Computed values

Nb5 Se4(110) slab in I4/m, #87 | learned potential, on a structure that it relaxed and DFT didn't | MLIP adsorption energy of H (MLIP-relaxed structure, no DFT relaxation): 0.18 eV